Computed values

[r²SCAN] NiSi (space group Pnma), Ge-C pair (Ge on Si's site and C off-centre on a vacant Ni site), MnP type structure, 96-site supercell, 3.04 Å apart, on lattice sites 2.39 Å apart, sharing no host neighbours, C beside 4 Si and 1 Ni: nearest C–Si separation = 1.89 angstrom, displacement of C from the ideal lattice site = 0.91 angstrom